Compound	Symmetry	Theory	Result	experiment
NbMn6AlC2	Fm-3m, #225	r²SCAN	density 6.35 g/cm³; decomposition energy ΔEd (compound minus competing phases) 146 meV/atom; cohesive energy per atom 4.56 eV/atom; total DOS at the Fermi energy 0.32 per eV per atom	-
Ta(CN2)N	Pmn21, #31	r²SCAN+rVV10	density 6.63 g/cm³; decomposition energy ΔEd (compound minus competing phases) 139 meV/atom; cohesive energy per atom 6.66 eV/atom	-
Ag2NbO3	P4/mmm, #123	r²SCAN	density 6.27 g/cm³; decomposition energy ΔEd (compound minus competing phases) 161 meV/atom; cohesive energy per atom 5.03 eV/atom; total DOS at the Fermi energy 0.08 per eV per atom	-
Zn3Be2O5	Pna21, #33	r²SCAN+rVV10	density 5.18 g/cm³; decomposition energy ΔEd (compound minus competing phases) 24 meV/atom; cohesive energy per atom 4.89 eV/atom	-
Fe4CoSiB2	I4/mcm, #140	r²SCAN	density 7.11 g/cm³; decomposition energy ΔEd (compound minus competing phases) 82 meV/atom; cohesive energy per atom 5.28 eV/atom; total DOS at the Fermi energy 0.73 per eV per atom	-
FePd2	I4/mmm, #139	r²SCAN	density 10.36 g/cm³; decomposition energy ΔEd (compound minus competing phases) 6 meV/atom; cohesive energy per atom 4.44 eV/atom; total DOS at the Fermi energy 0.50 per eV per atom	-
Rh2Al2Bi	Pmma, #51	r²SCAN+rVV10	density 9.14 g/cm³; decomposition energy ΔEd (compound minus competing phases) 51 meV/atom; cohesive energy per atom 5.21 eV/atom; total DOS at the Fermi energy 0.36 per eV per atom	-
Fe3Al2Si	P-3m1	r²SCAN	density 6.17 g/cm³; decomposition energy ΔEd (compound minus competing phases) 66 meV/atom; cohesive energy per atom 4.51 eV/atom; total DOS at the Fermi energy 0.46 per eV per atom	-
TlTcO3	Pm-3m, #221	r²SCAN	density 9.42 g/cm³; decomposition energy ΔEd (compound minus competing phases) 117 meV/atom; cohesive energy per atom 4.63 eV/atom; total DOS at the Fermi energy 0.38 per eV per atom	-
LiNiPd2	P4/mmm, #123	r²SCAN	density 8.82 g/cm³; decomposition energy ΔEd (compound minus competing phases) 86 meV/atom; cohesive energy per atom 3.78 eV/atom; total DOS at the Fermi energy 0.43 per eV per atom	-
YCu3InTc3O12	R-3, #148	r²SCAN+U	density 6.71 g/cm³; decomposition energy ΔEd (compound minus competing phases) 46 meV/atom	-
Hg3Cd2Te5	P63mc	r²SCAN+rVV10	density 7.00 g/cm³; decomposition energy ΔEd (compound minus competing phases) 7 meV/atom; cohesive energy per atom 2.04 eV/atom	-
Nb2MnBe2Al	Cmcm, #63	GGA-PBEsol	density 6.18 g/cm³; total DOS at the Fermi energy 0.66 per eV per atom	-
LaCu3O2(CO3)	Pcca, #54	r²SCAN+rVV10	density 5.25 g/cm³; decomposition energy ΔEd (compound minus competing phases) 90 meV/atom; cohesive energy per atom 5.49 eV/atom	-
ZrAs2O5	C2/c, #15	r²SCAN+rVV10	density 4.91 g/cm³; cohesive energy per atom 5.44 eV/atom	-
NiTi2Te5	Cmcm, #63	r²SCAN+rVV10	density 6.19 g/cm³; decomposition energy ΔEd (compound minus competing phases) 35 meV/atom; cohesive energy per atom 4.05 eV/atom; total DOS at the Fermi energy 0.42 per eV per atom	-
AuBO2	R-3c, #167	r²SCAN	density 6.90 g/cm³; decomposition energy ΔEd (compound minus competing phases) 170 meV/atom; cohesive energy per atom 5.27 eV/atom	-
Mo19O49	P1, #1	r²SCAN+U	density 3.60 g/cm³	-
CrHf3N5	Cm	r²SCAN	density 10.00 g/cm³; decomposition energy ΔEd (compound minus competing phases) 45 meV/atom	-
tetragonal LiMnO2	I41/amd, #141	r²SCAN+U	density 4.22 g/cm³; decomposition energy ΔEd (compound minus competing phases) 17 meV/atom	LiMnO2 (orthorhombic, Pmmn): density = 4.2 g/cm³
Pd2S	Pmna, #53	r²SCAN+rVV10	density 8.32 g/cm³; decomposition energy ΔEd (compound minus competing phases) 52 meV/atom; cohesive energy per atom 4.28 eV/atom; total DOS at the Fermi energy 0.20 per eV per atom	-
LiNiOF	Pmc21, #26	r²SCAN+U	density 4.58 g/cm³; decomposition energy ΔEd (compound minus competing phases) 230 meV/atom	-
VO2(R)	-	r²SCAN+U	density 4.64 g/cm³; decomposition energy ΔEd (compound minus competing phases) 9 meV/atom	density = 4.65 g/cm³ (tetragonal, theoretical density)
Ca2SnPF3	R-3m	r²SCAN	density 3.88 g/cm³; decomposition energy ΔEd (compound minus competing phases) 24 meV/atom; cohesive energy per atom 4.84 eV/atom	-
LiAgGeO2	Cm	r²SCAN	density 6.42 g/cm³; decomposition energy ΔEd (compound minus competing phases) 48 meV/atom; cohesive energy per atom 4.31 eV/atom; total DOS at the Fermi energy 0.07 per eV per atom	-
RhSbSe	P213	r²SCAN+rVV10	density 8.46 g/cm³; decomposition energy ΔEd (compound minus competing phases) -133 meV/atom; cohesive energy per atom 4.42 eV/atom	density = 8.56 g/cm³ (pyrite type, 298 K, ordered, X-ray density)
YbSiBr6	P-1	r²SCAN+rVV10	density 4.05 g/cm³; decomposition energy ΔEd (compound minus competing phases) 8 meV/atom; cohesive energy per atom 3.39 eV/atom; total DOS at the Fermi energy 0.61 per eV per atom	-
BiMg2Se3F	P1, #1	r²SCAN+rVV10	density 5.63 g/cm³; decomposition energy ΔEd (compound minus competing phases) 73 meV/atom; cohesive energy per atom 3.71 eV/atom	-
TiMoPt2	Pmmm	r²SCAN	density 14.64 g/cm³; decomposition energy ΔEd (compound minus competing phases) 89 meV/atom; cohesive energy per atom 6.07 eV/atom; total DOS at the Fermi energy 0.62 per eV per atom	-
Al2W3N6	P63/mcm, #193	r²SCAN	density 10.71 g/cm³; decomposition energy ΔEd (compound minus competing phases) -36 meV/atom; cohesive energy per atom 6.41 eV/atom	-
Ca4Cu3TiO9	Ima2, #46	r²SCAN+U	density 4.29 g/cm³; decomposition energy ΔEd (compound minus competing phases) 55 meV/atom	-
ScTi4Mn2	I4/mmm	r²SCAN	density 4.70 g/cm³; decomposition energy ΔEd (compound minus competing phases) 49 meV/atom; cohesive energy per atom 4.20 eV/atom; total DOS at the Fermi energy 0.70 per eV per atom	-